## tetragonal ordered Mg₀.₅Zn₀.₅Se (P4̄m2), substitutional Na impurity at the Zn site, an ordered alloy
DD-RSH-CAM results
r_min(Na–Se), charge state q = +2: 2.60 Å
Na displacement from the ideal lattice site, charge state +2: 0.96 Å
r_min(Na–Se), charge state q = +1: 2.59 Å
Na displacement from the ideal lattice site, charge state +1: 0.77 Å
r_min(Na–Se), charge state q = -1: 2.68 Å
Na displacement from the ideal lattice site, charge state -1: 0.02 Å